Within DFT (PBEsol), GaB₂As₃ in Cmc2₁, orthorhombic is found to have an average volume per atom of 16.2 Å3/atom.